IrOsSbTeS2 (P21)
functional: r2SCAN+rVV10
K0: 162 GPa

SrNd3Al2O7N (Amm2)
functional: r²SCAN
K0: 180 GPa

NaTaSe2 (P63/mmc)
functional: r2SCAN+rVV10
K0: 75 GPa

Mg2CdBe2Te5 (C2)
functional: r2SCAN+rVV10
K0: 47 GPa

CsCu2S2 (I4/mmm)
functional: r²SCAN
K0: 43 GPa

K2Pb2Si2O7 (P-3m1)
functional: r²SCAN
K0: 48 GPa

ThPd5Cd2 (P4/mmm)
functional: r²SCAN
K0: 138 GPa

CuAlTe2 (Pna21)
functional: r2SCAN+rVV10
K0: 58 GPa